Calculated properties

At the HSE12s level, FeMn (Cmmm) ((010) biaxial strain, ε_∥ = +2.4%, ε_⊥ = 0) shows a net spin moment of 3.36 μB per atom. According to LDA, SnCu2AgSe4 (I-42m) has a calculated band-gap energy of 0.00 eV.